Calculated properties

At the PET-OMat-S (machine-learned potential) level, Hf2TiMoN2 in Amm2 shows a formation energy per atom of -1.1 eV per atom.
At the RPA@r2SCAN level, Ca2TiRh3 in R-3m (remark: doubtful: it includes the strain energy of another functional's geometry) shows a formation energy per atom of -0.4 eV per atom.
At the DFT-LDA level, YScN2 in C2 shows a formation energy per atom of -2.4 eV per atom.
According to r2SCAN meta-GGA, FePt4Ni2Pd in Pm has a formation energy per atom of -0.2 eV per atom.
According to GGA-PBEsol, Y3CoGaS7 in P63 (spins ferromagnetic) (remark: doubtful) has a formation energy per atom of -1.5 eV per atom.
According to r2SCAN meta-GGA, cubic perovskite SrWO3 has a formation energy per atom of -2.6 eV per atom.
According to HSE06+D3(BJ), MgSbSe3 in R-3 (remark: doubtful: it includes the strain energy of another functional's geometry) has a formation energy per atom of -0.6 eV per atom.
At the DFT-LDA level, SiSb2Te4 in R3m (R3m order with 30% unlike pairs) (remark: doubtful: it includes the strain energy of another functional's geometry) shows a formation energy per atom of 0.0 eV per atom.
According to r2SCAN meta-GGA, CsBiS2 in R3m has a formation energy per atom of -0.9 eV per atom.
At the r2SCAN+rVV10 level, SrPtIn in Pnma shows a formation energy per atom of -0.9 eV per atom.
At the GGA-PBEsol level, WIrCu4 in F-43m shows a formation energy per atom of 0.1 eV per atom.
At the r2SCAN meta-GGA level, La2Ir3CuIn4 in P-4m2 shows a formation energy per atom of -0.4 eV per atom.